Computed values

We ran r²SCAN+rVV10 with HSE06 band edges on Hf on Ga's site in GaAlSb2 [P-4m2] (an ordered alloy) (remark: such peaks were too low in GaN; this method missed its lab check on levels) and found that its PL band maximum ħω_max for radiative capture of a VBM hole in charge state 0 is 0.76 eV.
When a substitutional beryllium impurity at the germanium site (Be_{Ge}) in cristobalite-like GeSe2 [I-42d, No. 122] is calculated with r²SCAN+rVV10 with HSE06 band edges + a polaron self-interaction correction (remark: a charge may not be stable; such peaks were too low in GaN), the emission maximum assuming radiative electron capture by a center of charge -1 is 0.63 eV.
We ran r²SCAN with HSE06 band edges on the cobalt interstitial (Co_{i}) in Al7BN8 [Cm, No. 8] (alloy with ordered site occupancies) (remark: a lower state may be missing; such peaks were too low in GaN) and found that its PL band maximum ħω_max for radiative capture of a VBM hole in charge state 0 is 1.79 eV.
When Ba on Ge's site in rutile GeO2 [P42/mnm] is calculated with r²SCAN with HSE06 band edges (remark: such peaks were too low in GaN), the emission maximum assuming radiative electron capture by a center of charge 0 is 1.31 eV.